First-principles data

Compound; Symmetry; Method; Mean distance between the magnesium site and the 7 closest atoms [Å]
SrMgBi₄O₈; Cm, monoclinic; r2SCAN+D3(BJ); 2.430